{"compound": "SnRh6Sc5", "space_group": "Immm", "method": "r2SCAN", "calculated VBM–CBM gap [eV]": 0.00}